First-principles data

[GGA-PBEsol] Hf2Nb2C3N (space group Pmmm): elastic-constant Debye temperature T_D = 629.2 K